Compound	Space group	System	Functional	Result
Cs2ScRuO6	Fm-3m	-	MS0	D(E) averaged from about 0.2 eV below to about 0.2 eV above EF 0.503 states/eV per atom
Cr₃B₄	Immm	at 8 GPa	PBEsol	D(E) averaged from about 0.2 eV below to about 0.2 eV above EF 0.619 states/eV per atom
SnGaTi₄	P6̄m2	+1% biaxial strain in the (0001) plane, other dimensions held	PBEsol	D(E) averaged from about 0.2 eV below to about 0.2 eV above EF 1.046 states/eV per atom; E_strain 2.331 meV/atom; ⟨σ∥⟩ (tension positive) 3.215 GPa
Zr4Ru2NiGa	R-3m	+1.6% uniaxial strain along [0001]	LDA	D(E) averaged from about 0.2 eV below to about 0.2 eV above EF 0.791 states/eV per atom
Zr₅C₄O	R3̄m	-	PBEsol	D(E) averaged from about 0.2 eV below to about 0.2 eV above EF 0.298 states/eV per atom; G_VRH 154.1 GPa; Young's modulus (Voigt–Reuss–Hill average) 376.2 GPa; C11 441.0 GPa; C12 112.1 GPa; C13 130.4 GPa
Sn₂VTi₅O₂	Amm2	at 3 GPa	r2SCAN	D(E) averaged from about 0.2 eV below to about 0.2 eV above EF 0.637 states/eV per atom
GaCoMoC	P3̄m1	-	HSE06	D(E) averaged from about 0.2 eV below to about 0.2 eV above EF 0.290 states/eV per atom
Au₂Lu	P6/mmm	+3.6% uniaxial strain along [0001], other dimensions held	HSE06	D(E) averaged from about 0.2 eV below to about 0.2 eV above EF 0.491 states/eV per atom; Fermi velocity averaged over the Fermi surface 7.239 10⁵ m/s
SnPdCu₄	C2	-	TM	D(E) averaged from about 0.2 eV below to about 0.2 eV above EF 0.327 states/eV per atom
Zn₃Sn₂Se₃Te₂	R3̄m	-	HSE06	D(E) averaged from about 0.2 eV below to about 0.2 eV above EF 0.093 states/eV per atom
Hf2Pt3Cu3	Pmmm	at 6 GPa	MS1	D(E) averaged from about 0.2 eV below to about 0.2 eV above EF 0.669 states/eV per atom
Cr₃Ge	Fm3̄m	-0.5% biaxial strain in the (111) plane	TASK	D(E) averaged from about 0.2 eV below to about 0.2 eV above EF 0.712 states/eV per atom; Fermi velocity averaged over the Fermi surface 2.978 10⁵ m/s; degree of spin polarisation around EF -3.43 %; maximum spin magnetic moment on a single atom 3.223 μ_B
ordered Si₂.₅Ge₁.₅C	R3m	+2.25% shear strain between [11-20] and [1-100]	GFN1-xTB (tight binding)	D(E) averaged from about 0.2 eV below to about 0.2 eV above EF 0.110 states/eV per atom
Hg₄PbS₃Se₂	C2/m	on the lattice of PbCd4S3Se2	N12	D(E) averaged from about 0.2 eV below to about 0.2 eV above EF 0.138 states/eV per atom
B2 MnNi	Pm3̄m	-	PBEsol	D(E) averaged from about 0.2 eV below to about 0.2 eV above EF 0.780 states/eV per atom; Fermi velocity averaged over the Fermi surface 3.284 10⁵ m/s; degree of spin polarisation around EF -65.18 %; maximum spin magnetic moment on a single atom 3.419 μ_B; magnetocrystalline anisotropy energy E_MCA (positive favors an easy axis) 0.000 meV/atom; uniaxial magnetocrystalline anisotropy constant Ku (positive for easy axis) 0.000 MJ/m³
ZnRu₄Ni₂Hf	Amm2	-0.75% biaxial strain in the (001) plane	r2SCAN	D(E) averaged from about 0.2 eV below to about 0.2 eV above EF 0.878 states/eV per atom; E_strain 1.573 meV/atom; ⟨σ∥⟩ (tension positive) -2.471 GPa